crystal & space group & system & functional & result \\
\hline
Cu$_3$FeTa$_3$O$_{12}$ & R-3 & temperature: 300 & Boltzmann equation in the hybrid HSE06 & mean relative phonon linewidth at 300 K (HSE06) 1.8 %; fractional contribution of the wave-like channel to κ$_{ph}$ at T = 300 K (BTE, HSE06 force constants) 6.89 % \\
Ga$_2$GeO$_5$ & Pnma & temperature: 300 & Boltzmann equation in the hybrid HSE06 & mean relative phonon linewidth at 300 K (HSE06) 8.1 % \\
SnGeSi$_4$ & R-3m & temperature: 300 & Boltzmann equation in the hybrid HSE06 & mean relative phonon linewidth at 300 K (HSE06) 0.3 %; fractional contribution of the wave-like channel to κ$_{ph}$ at T = 300 K (BTE, HSE06 force constants) 0.53 % \\
NiTe$_2$O$_5$ & C2/c & temperature: 300 & Boltzmann equation in the hybrid HSE06 & mean relative phonon linewidth at 300 K (HSE06) 8.9 % \\
RuOsIr$_4$Zn$_2$Ga$_4$Ge$_4$ & Pnn2 & temperature: 300 & Boltzmann equation in the hybrid HSE06 & mean relative phonon linewidth at 300 K (HSE06) 2.5 %; fractional contribution of the wave-like channel to κ$_{ph}$ at T = 300 K (BTE, HSE06 force constants) 23.64 % \\
Ni$_{11}$Ge$_2$O$_{16}$ & P-1 & temperature: 300 & Boltzmann equation in the hybrid HSE06 & mean relative phonon linewidth at 300 K (HSE06) 1.5 %; proportion of κ$_{lat}$ carried by interband phonon tunnelling at 300 K in HSE06 5.00 % \\
pyrochlore Lu2V2O7 & Fd-3m & temperature: 300 & Boltzmann equation in the hybrid HSE06 & mean relative phonon linewidth at 300 K (HSE06) 18.0 % \\
barium nickel trioxide & P6$_3$cm & temperature: 300 & Boltzmann equation in the hybrid HSE06 & mean relative phonon linewidth at 300 K (HSE06) 1.4 %; fractional contribution of the wave-like channel to κ$_{ph}$ at T = 300 K (BTE, HSE06 force constants) 6.43 % \\